First-principles data

Q: What does r2SCAN with independent particles and HSE06's gap give for Tl3BSe3 in P21/m (gap: HSE06, wavelength: 589, thickness: 500)?
A: The spread of the onset of absorption between polarisations is 0.37 eV, the absorption coefficient at 589 nm is 1.01 per μm, the limiting solar efficiency of a film 500 nm thick is 16.2 % and the electronic permittivity by independent particles is 8.14.

Q: What does r2SCAN+U give for CrClF2 in P42/mnm?
A: The net magnetic moment is 0.0 μB per atom.

Q: What does r2SCAN+rVV10 give for CsAgF3 in I4/mcm?
A: The theoretical least direct gap is 0.15 eV.

Task: estimate the DFT-HSE06 result for MgP2N4 in I-4.
Answer: theoretical band gap 5.5 eV

Task: estimate the DFT-PBE result for CdHfO3 in Pnc2.
Answer: net magnetic moment 0.0 μB per atom

Q: What does DFT-r2SCAN give for In3Au2Pd in Cmcm?
A: The shear modulus is 19 GPa and the Young's modulus is 52 GPa.

Task: estimate the DFT-r2SCAN result for LiBaCa in P63/mmc.
Answer: formation energy 0.1 eV per atom

Task: estimate the r2SCAN+U result for CrIn2MnO7 in C2/m.
Answer: largest atomic moment 2.71 μB, magnetisation 0.50 T and lead of parallel spins over the best other order 13 meV per magnetic atom